DFT results

compound, space group, functional, result
SnGeSi4O12, #5, PBEsol, mean atomic volume 13.6 Å^3/atom
ordered HgTe0.5S0.5, #166, PBEsol, density of states within about 0.2 eV of the Fermi energy 0.527 states/eV per atom; average Fermi velocity 6.023 10⁵ m/s